DFT results

Cd10SeSTe8 (Pm); PBE+D4; me* 0.06 m₀
Zn4TeSe3 (P-43m); rev-vdW-DF2; me* 0.07 m₀
sulvanite-type Cu3TaSe4 (P-43m); DFT (r2SCAN); me* 1.06 m₀
SnGeSi2O8 (C2); DFT (r2SCAN); me* 0.60 m₀
InAlSe3 (Cc); DFT (PBEsol); me* 0.16 m₀
Ga2AlPAs2 (P3m1); revPBE+SOC; me* 0.08 m₀
Cr2I3Br3, freestanding sheet; DFT (r2SCAN) (remark: doubtful); me* 6.52 m₀
BaSrZrTiO6 (Pmmm); PBE+U; me* 0.61 m₀
Li4Zn4AsP3 (P-43m); DFT (r2SCAN); me* 0.30 m₀
Ge2HfSi3N8 (Pm); DFT (PBEsol); me* 0.43 m₀
SnGeTi2O8 (Pmmm); AM05; me* 0.42 m₀
Ba2MoWO8 (I-4); DFT (r2SCAN) (remark: doubtful); me* 2.28 m₀
Sc3AlIn2N6 (Cm); vdW-DF-cx; me* 0.49 m₀
Zn3NiTiSiO8 (R3m); DFT (PBEsol) (remark: doubtful); me* 3.20 m₀
Sc3In3Y2N8 (Pm); DFT (r2SCAN); me* 0.31 m₀
Cs3OCl (P63/mmc); DFT (PBE); me* 0.40 m₀
Pb3GeSSeTe2 (Pmm2); DFT (PBE); me* 0.15 m₀
Sc6YGaN8 (P-1); LAK (remark: doubtful); me* 0.32 m₀
InAlO3 (Cm); DFT-LDA; me* 0.26 m₀
GaAlSe3 (Cc); DFT (PBEsol); me* 0.17 m₀
Zn6MoWN8 (Pm); PBEsol+U; me* 1.53 m₀
Cd3HgMgSe5 (Cm); GLLB-SC; me* 0.10 m₀
BaPbSO5 (Cm); PW91; me* 0.80 m₀
MoTe4Br (P-1); DFT-LDA (remark: doubtful); me* 0.49 m₀